Simulation summary

α-aluminum fluoride (R-3c), Zr_Al center; HSE06; d_min(Zr–F), q = -2 1.98 Å; Zr off-site displacement, q = -2 0.61 Å